compound; system; functional; remark; A_iso(69Ga) of the atom with the highest spin population, q = +1 [MHz]
O vacancy near the amorphous SiO2/β-Ga2O3(-201) interface; 0.9 Å into the β-Ga2O3 from interface 2, at a site bonded to 3 Ga; HSE06 hybrid DFT; "one site in one model; this method missed its lab check"; 2441.1